DFT results

DFT-r2SCAN predicts that MgYSi in Pnma has an yttrium site moment of 0.17 Bohr magnetons and a silicon site moment of -0.03 Bohr magnetons.
DFT-r2SCAN predicts that Pt$_4$PdLa$_2$As$_3$ in P$\bar{4}$m2 has an average volume per atom of 19.7 Å³/atom.
DFT-r2SCAN predicts that Mn$_4$WTa$_3$ in Pmmm (remark: metallic, and in good metals electrons carry most of the heat) has a bulk/shear modulus ratio of 2.01, a longitudinal wave velocity of 5.61 km/s, a shear wave velocity of 3.07 km/s, a mean sound speed of 3.42 km/s, a T$_{Debye}$ of 424 K and a κ$_L$,min of 1.1 W m-1 K-1.
DFT-r2SCAN predicts that AuVNb$_6$ in Cmmm has an interband imaginary permittivity ε″ at 3 eV of 17 and an interband imaginary permittivity ε″ at 5 eV of 12.
r2SCAN+rVV10 predicts that InBi$_2$S$_4$Cl in C2/m has a hole effective mass m$_h$* at 4° from [100] of 0.53 m_e, an effective mass of holes in the b direction of 0.61 m_e and a valence-band hole effective mass at an angle of 4° to the reciprocal axis c* of 3.0 m_e.
DFT-r2SCAN gives PdCo$_2$La$_4$ in I$\bar{4}$2d an average Bader charge of La of 1.06 e, an average Bader charge of Co of -1.42 e and an average Bader charge of Pd of -1.40 e.
DFT-HSE06 predicts that CuDyOSe in P4/nmm (remark: 4f levels left out) has a calculated bandgap of 2.40 eV.
DFT-r2SCAN gives AlIn$_3$Au$_2$Ca$_2$ in Cm an elastic stiffness C44 of 57.2 GPa, an elastic stiffness C55 of 44.2 GPa, an elastic stiffness C66 of 31.0 GPa, an elastic stiffness C15 of -1.6 GPa, an elastic stiffness C25 of 1.7 GPa and an elastic stiffness C35 of 1.2 GPa.